Calculated properties

* CaxSr1−xSnO3 (x = 0.5) (No. 62), random solid solution: r2SCAN meta-GGA mean nearest neighbour distances (Ca–O) 2.57 Å, mean nearest neighbour distances (Sr–O) 2.64 Å
* ZrCa2O4 (No. 55), O_i defect, optimal growth conditions for forming the defect: r²SCAN with HSE06 band edges (remark: further charges may be stable) formation energy with Fermi level at valence band top (charge +1) 0.97 eV, formation energy with Fermi level at valence band top (charge 0) 2.00 eV, formation energy with Fermi level at valence band top (charge -1) 4.22 eV, formation energy with Fermi level at valence band top (charge -2) 6.48 eV
* Cu2LaSrSi2 (No. 164), (0001) facet, a half-occupied layer of Sr termination above CuSi: r2SCAN meta-GGA outer atoms move out from slab middle (Sr) -0.37 Å
* Ba2Ta3.5Nb11.5O32 (No. 148), random solid solution: r2SCAN meta-GGA mixing energy -2.2 meV/atom, interaction parameter -0.041 eV per shared site, net spin moment 0.02 μB/atom, density 6.58 g/cm³, volume above Vegard's law 0.4 %
* K3SbSe3 (No. 198), (2 1 0) facet, Sb termination above K and Se, from the bulk band edges: HSE06 hybrid DFT electron affinity 1.7 eV
* Y4N3 (No. 166), (0001) facet, Y termination above N: r²SCAN+rVV10 work function 4.4 eV
* PtAg2F6 (No. 148), (10-11) facet, F termination above Ag: r²SCAN+rVV10 outer atoms move out from slab middle (F) -0.13 Å
* Y2GaTe (Cmcm), (111) surface, ending in YGa over Y: r²SCAN+rVV10 work function 3.5 eV